Q: What does DFT-PBEsol give for substitutional Pd on the Au site in NiAu3As8 (space group R-3) (16.7% Pd substitution)?
A: The N(E) within ~0.4 eV of EF is 0.399 states/eV per atom.